Computed values

Compound  Symmetry  Case  Method  Remark  Result
Ga2PSb  P3m1  (11-20) surface, 4.1 Å film  HSE12+SOC  -  calculated smallest direct gap 2.443 eV
orthorhombic BaIn$_{2}$Ir (0 0 1)  Cmcm  8.1 Å slab  HSE03+SOC  -  work function 3.44 eV
Cu2InGa5P4S4  I-42m  -  DFT (PBEsol)  -  calculated band gap 0.53 eV
CuIn2AsS2  I-4m2  (100) surface, 8.1 Å film  r2SCAN meta-GGA  -  electron affinity 4.50 eV
L12 Pt$_{3}$Sn  Pm-3m  Li at the Sn position, 1 out of 8  r2SCAN meta-GGA  -  density of states within about 0.4 eV of the Fermi level 0.437 states/eV per atom
IrPtGe4  I41/amd  (110) surface, 4.2 Å film  r2SCAN meta-GGA  -  density of states within about 0.2 eV of the Fermi level 0.449 states/eV per atom
trigonal CoCu$_{3}$In$_{6}$  P3m1  -  HSE06 hybrid DFT  doubtful: it includes the strain energy of another functional's geometry  energy of formation 0.03 eV/atom
tetragonal CoPPd (1 0 0)  P4/nmm  8.9 Å slab  optB88-vdW  -  work function 4.87 eV
trigonal MgMn$_{2}$O$_{8}$  P-3m1  ultrathin sheet, 2 monolayers  HSE06+D3  -  ionization energy 9.45 eV
rhombohedral NiSe  R-3m  Sb at the Ni position, 1 out of 14  PBEsol+DMFT  -  largest lasting moment of a d shell in the paramagnet 0.122 μB; largest instantaneous moment of a d shell 1.073 μB
Zr2AlSi2  C2/c  -  HSE06 hybrid DFT  doubtful: it includes the strain energy of another functional's geometry  energy of formation -0.81 eV/atom
V5MoFe4  P4/mmm  -  vdW-DF2  -  density of states within about 0.2 eV of the Fermi level 1.177 states/eV per atom; spin polarisation near the Fermi level 53.68 %; largest spin moment on one atom 1.186 μB
CrGa2S4  P-3m1  -  r²SCAN-L  -  density of states within about 0.2 eV of the Fermi level 0.509 states/eV per atom; spin polarisation near the Fermi level 66.59 %; largest spin moment on one atom 3.478 μB
Ca4SnGeTe6  C2/m  -  HSE06 hybrid DFT  -  volume 31.6 Å³/atom
Ba4MgIn  P4/mmm  -  r2SCAN meta-GGA  -  volume 49.2 Å³/atom
monoclinic Ni$_{2}$Si$_{4}$Ti$_{3}$ (0 0 1)  C2/m  6.8 Å slab  v2-sregTM  -  density of states within about 0.2 eV of the Fermi level 0.737 states/eV per atom
HfZr5C4  C2/m  (100) surface, 20.8 Å film  r2SCAN meta-GGA  -  mean distance to the nearest neighbour 2.268 Å; distance between the film's outermost nuclei 18.64 Å; shortest distance between two atoms 2.198 Å
CsAlCl4 (cesium tetrachloroaluminate)  Pnma, no. 62  neutral Al monovacancy, 24-atom host supercell  DD-RSH-CAM  doubtful: the cell, or its vacuum, may be too small for this result  calculated widest gap near the Fermi level 5.463 eV; calculated gap between filled and empty levels 5.463 eV
triclinic GeP$_{2}$Se$_{3}$Y$_{6}$  P-1  -  DFT-LDA  -  density of states within about 0.4 eV of the Fermi level 0.289 states/eV per atom
Ba4PtO6  R-3c  neutral O vacancy, 44-atom cell  DD-r²SCANH  -  calculated widest gap near the Fermi level 3.889 eV; calculated gap between filled and empty levels 3.889 eV
orthorhombic AgCuO$_{4}$Ru  Imma  neutral Ag-on-Ru antisite defect, 28 atoms per supercell, pure elements as reference  r2SCAN meta-GGA  doubtful  defect formation energy 3.81 eV
MnGeTe3  R-3  -  rVV10  -  net moment 0.68 μB/atom
tetragonal Al$_{8}$Ru (1 0 1)  I4/mmm  14.2 Å slab  r²SCAN-L  -  work function 4.23 eV
tetragonal B$_{2}$GaIr$_{5}$Mg$_{2}$  P4/mbm  Al at the Ga position, 1 out of 4  DFT (PBEsol)  doubtful  density of states within about 0.4 eV of the Fermi level 0.307 states/eV per atom